Crystal & System & Theory & Remark & Orders of magnitude in uptake-rate ratio, TaN(100) over SiO$_2$, at 150 °C & Orders of magnitude in uptake-rate ratio, TaN(100) over SiO$_2$, at 250 °C & Orders of magnitude in uptake-rate ratio, TaN(100) over SiO$_2$, at 350 °C \\
\hline
bare cubic TaN(100), distorted versus amorphous SiO2 with 4.1 OH per nm² & initial uptake of bis(2,4-dimethylpentadienyl)ruthenium with no inhibitor, p$_{precursor}$ = 10 Pa & transition-state theory on r2SCAN+rVV10 (no better than guessing on published processes) & this method missed its lab check on sticking probabilities; first steps on ideal surfaces, not a film's selectivity; one patch of a glass that a learned potential made; the slab has a lower form; this approach missed its lab check on selectivity; uptake on SiO2 is rough; uptake on TaN(100) may be too high & 9.6 & 7.8 & 7.3 \\